Within r²SCAN+U, CuVO$_4$ (P2$_1$/m, No. 11) is found to have a V/N of 11 Å³ per atom.
Within r²SCAN+U, Na$_2$Co(CO$_3$)$_2$ (R$\bar{3}$, No. 148) is found to have a formation energy of -1.8 eV atom⁻¹.